{"formula": "ZrTi4NbN6 (zirconium titanium niobium nitride)", "sg": "P2/m", "case": "neutral niobium on the titanium site (site 1 of 2), 24-atom simulation cell", "xc": "r2SCAN", "average outward relaxation of the first-neighbor shell around the defect [angstrom]": 0.057, "largest displacement magnitude among host-lattice atoms [angstrom]": 0.117}
{"formula": "HfZr2N3", "sg": "P-6m2", "case": "neutral Hf vacancy, 48-atom cell", "xc": "r2SCAN", "average outward relaxation of the first-neighbor shell around the defect [angstrom]": 0.113, "largest displacement magnitude among host-lattice atoms [angstrom]": 0.116}
{"formula": "LaYAsSb", "sg": "R3m", "case": "neutral yttrium on the lanthanum site, 28-atom simulation cell", "xc": "r2SCAN", "average outward relaxation of the first-neighbor shell around the defect [angstrom]": -0.070, "largest displacement magnitude among host-lattice atoms [angstrom]": 0.075}
{"formula": "TiPtS2Se2", "sg": "Pm", "case": "neutral sulfur monovacancy (next to 1 Pt and 2 Ti), 24-atom simulation cell", "xc": "r2SCAN+rVV10", "remark": "doubtful: the cells may differ in a second way, such as a distortion that only some of them made, so their differences needn't come from the stated change", "average outward relaxation of the first-neighbor shell around the defect [angstrom]": 0.387}
{"formula": "Sr-Rh-In-Sn compound Sr3RhIn3Sn2", "sg": "P31m", "case": "neutral indium monovacancy, 27-atom simulation cell", "xc": "r2SCAN", "average outward relaxation of the first-neighbor shell around the defect [angstrom]": 0.079, "largest displacement magnitude among host-lattice atoms [angstrom]": 0.273}
{"formula": "ZrTiW2Si8", "sg": "C222", "case": "neutral Zr-on-W antisite, 24-atom cell", "xc": "r2SCAN", "average outward relaxation of the first-neighbor shell around the defect [angstrom]": 0.021, "largest displacement magnitude among host-lattice atoms [angstrom]": 0.064}
{"formula": "Fe-Ni-Au compound FeNiAu2", "sg": "P4mm", "case": "neutral gold monovacancy (next to 8 Au, 1 Fe and 4 Ni), 32-atom simulation cell", "xc": "PBEsol", "average outward relaxation of the first-neighbor shell around the defect [angstrom]": -0.053, "largest displacement magnitude among host-lattice atoms [angstrom]": 0.126}
{"formula": "CaIn5O8 (calcium indium oxide)", "sg": "F-43m", "case": "neutral oxygen monovacancy (next to 1 Ca and 3 In), 56-atom simulation cell", "xc": "r2SCAN", "average outward relaxation of the first-neighbor shell around the defect [angstrom]": -0.080, "largest displacement magnitude among host-lattice atoms [angstrom]": 0.090}
{"formula": "MnBiS2Br", "sg": "C2/m", "case": "neutral bismuth on the sulfur site (3-fold site), 30-atom simulation cell", "xc": "r2SCAN", "remark": "not the ground state", "average outward relaxation of the first-neighbor shell around the defect [angstrom]": 0.192, "largest displacement magnitude among host-lattice atoms [angstrom]": 0.276}
{"formula": "Zr-Ti-Mo-Cu compound ZrTiMoCu", "sg": "F-43m", "case": "neutral titanium on the molybdenum site, 32-atom simulation cell", "xc": "r2SCAN", "average outward relaxation of the first-neighbor shell around the defect [angstrom]": 0.049, "largest displacement magnitude among host-lattice atoms [angstrom]": 0.085}
{"formula": "Ti6PtAu", "sg": "Pm-3", "case": "neutral Au vacancy, 32-atom cell", "xc": "r2SCAN", "average outward relaxation of the first-neighbor shell around the defect [angstrom]": 0.029, "largest displacement magnitude among host-lattice atoms [angstrom]": 0.031}
{"formula": "SrRuTeO6", "sg": "P312", "case": "neutral oxygen monovacancy, 27-atom simulation cell", "xc": "HSE06", "average outward relaxation of the first-neighbor shell around the defect [angstrom]": -0.054, "largest displacement magnitude among host-lattice atoms [angstrom]": 0.213}
{"formula": "Ti-Pd-Ga-Bi compound Ti2Pd2GaBi", "sg": "I-42d", "case": "neutral titanium on the palladium site, 24-atom simulation cell", "xc": "r2SCAN", "average outward relaxation of the first-neighbor shell around the defect [angstrom]": 0.031, "largest displacement magnitude among host-lattice atoms [angstrom]": 0.089}
{"formula": "LiAgBi2Se4", "sg": "P2/m", "case": "neutral Bi vacancy (site 2 of 2), 32-atom cell", "xc": "r2SCAN", "average outward relaxation of the first-neighbor shell around the defect [angstrom]": 0.088, "largest displacement magnitude among host-lattice atoms [angstrom]": 0.192}
{"formula": "V2RhPt", "sg": "Cmmm", "case": "neutral V-on-Pt antisite, 32-atom cell", "xc": "r2SCAN", "average outward relaxation of the first-neighbor shell around the defect [angstrom]": 0.007, "largest displacement magnitude among host-lattice atoms [angstrom]": 0.074}
{"formula": "Ti-Ru-Al compound TiRu5Al4", "sg": "P4/mmm", "case": "neutral aluminum monovacancy (site 2 of 2), 40-atom simulation cell", "xc": "r2SCAN", "average outward relaxation of the first-neighbor shell around the defect [angstrom]": -0.075, "largest displacement magnitude among host-lattice atoms [angstrom]": 0.102}